N vacancy in the interfacial region of pseudomorphic Al<sub>0.5</sub>Ga<sub>0.5</sub>N on GaN(0001), GaN (0001) Ga-face against Al<sub>0.5</sub>Ga<sub>0.5</sub>N, interface 1, 1.6 Å into GaN, site bonded to 4 Ga
functional: HSE06 hybrid DFT
remark: one site in one model; a metastable level; this method missed its lab check
vertical CTL from q = +2 to q = +1 with respect to the GaN VBM: 1.35 eV
Franck-Condon relaxation energy in charge state +1 after the vertical transition from +2: 0.95 eV
ΔQ between the relaxed geometries of charge states +2 and +1: 3.6 amu^½ Å